compound & space group & method & remark & result \\
\hline
Th(SO4)(TeO3) & P21/c, monoclinic & r²SCAN and r²SCAN+rVV10 & - & high-frequency dielectric constant 3.62; vibrational part of the static dielectric constant 8.59; refraction index 1.90; n_max − n_min 0.133; sub-bandgap reflectance 0.097; electronic part of the polarisability (α_el) 15.2 Å³ per formula unit \\
BiTa7O19 & P-6c2, hexagonal & r²SCAN & signs depend on the cell's orientation & ionic Pockels tensor component r22^ion -0.65 pm/V \\